DFT results

| compound | symmetry | case | theory | remark | result |
|---|---|---|---|---|---|
| CsTmZnSe3 | Cmcm | Ni on Zn's site | r²SCAN+rVV10 with HSE06 band edges | - | E_ZPL (electron capture, initial charge 0) 1.55 eV; relaxation energy for electron capture in charge state 0 0.40 eV; mean energy of the phonons coupled to electron capture by a center of charge 0 18 meV; lower bound on the Huang–Rhys factor S for electron capture in charge state 0 21.9; classical barrier for nonradiative electron capture in the 0 charge state 0.83 eV; photoluminescence peak energy for radiative recombination of a conduction-band electron with the defect in charge state 0 1.15 eV |
| monoclinic hafnium(IV) oxide | - | La substitutional on Hf (La(Hf)) | PBE0 | the host may rearrange around La_Hf(+1) | (+/0) CTL above the VBM 0.73 eV |